Computed values

According to HSE06 ΔSCF on r²SCAN+rVV10 geometries, a surface O atom (bonded to 3 Hf, and to Ru of the adsorbate; 1.4 Å below the adsorbate-free surface's top heavy atom; one of 2 alike) beside the adsorbed product of the step O-H* + RuCp2 → O-Ru(C5H5)* + CpH on hydroxylated monoclinic HfO2(-111), with 2.3 terminal OH and 2.3 bridging OH per nm² (coverage 0.76 per nm²) (remark: its lab check passed, but had no case like this; the product may have lower forms) has a core-level O 1s binding energy (from the vacuum level of the adsorbate-free surface, calibrated to one measured line) of 535.14 eV and a core-level O 1s binding-energy shift (relative to the substrate's own line) of -0.06 eV. According to transition-state theory on rev-vdW-DF2//r²SCAN+rVV10, the reaction HfCp2Me2 → Hf(C5H5)2Me* + Me* (HfCp2Me2 = bis(cyclopentadienyl)dimethylhafnium) at a full inhibitor layer of (dimethylamino)trimethylsilane (bound by SiMe3(NMe2) → SiC5H14N* + ½ H2; 2.0 per nm²) on clean W(110) (1.48 nm² periodic slab, gas held at 10 Pa) (remark: not checked against measurements; a product has no bond to the surface, and might desorb; the inhibitors move aside, over an unknown barrier; the product can fall back, so it assumes a further step that takes 1 s; with estimated vibrations) has a log10 of the net rate per site in s⁻¹, ignoring competing reactions (150 °C) of -18.4, a log10 of the net rate per site in s⁻¹, ignoring competing reactions (250 °C) of -16.5 and a log10 of the net rate per site in s⁻¹, ignoring competing reactions (350 °C) of -16.5.